Simulation summary

## vacuum-separated HfO2 (001) slab containing 6 cation planes and constructed from the non-centrosymmetric orthorhombic structure (space group Pca2_1), polar axis: c, cell area: 26 Å², HF uptake: 1 per face per cell, face labels: as-cut polarization
PBEsol on r2SCAN+rVV10 geometries results
remark: not checked against measurements; the film left that phase as it relaxed, and what it became depends on the search; sensitive to the arrangement of H
vacuum level on the side the polarization points toward minus that on the opposite side: 1.05 eV

## Si–Si bond oxidation by HO2⁻ in water at a Si(OH)F-Si edge site of the H-capped Si10 cage cluster modeling Si(100), stepwise oxidative pathway, 1 M etchant, 3 added explicit waters
LC-ωPBE-D3(BJ)/SMD//B3LYP-D4 results
remark: this method missed its lab check; the change with temperature is unreliable; rough, as its top isn't a saddle
log10 of the reaction rate per bond in 1/s from the Eyring equation at 80 °C with 1 M etchant: 7.0